DFT results

wurtzite GaN with Li on 4.17% of the cation sites and Ta on 4.17% of the cation sites, stress-free, one quasi-random Ga44Li2Ta2N48 cell, uniform polarization reversal through the layered hexagonal structure / r2SCAN+rVV10 / mean anion displacement relative to the cations: 1.264 Å / effective charge per anion over the polarisation reversal path: -2.98 e
Mg-Zr co-doped wurtzite AlN with 16.7% Mg and 16.7% Zr on the cation sites, (0001) layer under equibiaxial strain of -3%, one Al₃₂Mg₈Zr₈N₄₈ special quasi-random cell, domain-wall-free polarity inversion through the h-BN-like layered structure / r2SCAN+rVV10 / mean anion displacement relative to the cations: 1.265 Å / effective charge per anion over the polarisation reversal path: -2.91 e